cooperite (platinum monosulfide) ((001) biaxial strain, ε = -1.5%) was studied in GFN1-xTB (tight binding) (remark: doubtful: it relaxed to a cell whose proportions differ from the given one's by over 8%), where its energy relative to the unstrained cell equals 2.255 meV/atom and its mean in-plane stress, positive in tension equals -1.216 GPa.

bcc vanadium metal ((001) biaxial strain, ε_∥ = +1%, ε_⊥ = 0) was studied in MEAM (force field), where its energy relative to the unstrained cell equals 2.985 meV/atom and its mean in-plane stress, positive in tension equals 3.363 GPa.

rutile SnO2 (P42/mnm) (-1.5% biaxial strain in the (001) plane) was studied in rigid-ion Morse (force field), where its energy relative to the unstrained cell equals 7.008 meV/atom and its mean in-plane stress, positive in tension equals -6.402 GPa.

magnesia (MgO) (Fm-3m, cubic) ((001) biaxial strain, ε = -1.5%) was studied in PBE+D3(BJ), where its energy relative to the unstrained cell equals 4.992 meV/atom and its mean in-plane stress, positive in tension equals -5.769 GPa.

N2NaTa (R-3m, rhombohedral) ((11-20) biaxial strain, ε = -2.4%) was studied in PET-OMAD-S (machine-learned potential), where its energy relative to the unstrained cell equals 13.95 meV/atom and its mean in-plane stress, positive in tension equals -8.137 GPa.

cubic dirubidium selenide ((001) biaxial strain, ε = +1.5%) was studied in DFT (LDA), where its energy relative to the unstrained cell equals 1.765 meV/atom and its mean in-plane stress, positive in tension equals 0.469 GPa.

Na2HgO2 (I4/mmm) (-3% biaxial strain in the (001) plane) was studied in PBE+D3(BJ), where its energy relative to the unstrained cell equals 9.786 meV/atom and its mean in-plane stress, positive in tension equals -3.449 GPa.

Si3Sn (P3m1, trigonal) ((0001) biaxial strain, ε = +2%) was studied in GFN1-xTB (tight binding), where its energy relative to the unstrained cell equals 7.994 meV/atom and its mean in-plane stress, positive in tension equals 2.634 GPa.

NaCl-type calcium sulphide ([001] axis strained by +2.4%, remaining dimensions unchanged) was studied in PET-OMAD-S (machine-learned potential), where its energy relative to the unstrained cell equals 4.898 meV/atom and its uniaxial stress, positive in tension equals 2.785 GPa.

C2SiTi (R3m, rhombohedral) ((0001) biaxial strain, ε = -0.75%) was studied in DFT (PBE), where its energy relative to the unstrained cell equals 1.709 meV/atom and its mean in-plane stress, positive in tension equals -3.026 GPa.

rock-salt titanium mononitride ([001] axis strained uniaxially by +3.6%) was studied in MEAM (force field), where its energy relative to the unstrained cell equals 20.88 meV/atom and its uniaxial stress, positive in tension equals 18.55 GPa.

Within DFT (LDA), BN (Fmm2) (-1% biaxial strain in the (010) plane) is found to have an energy relative to the unstrained cell of 6.317 meV/atom and a mean in-plane stress, positive in tension of -11.80 GPa.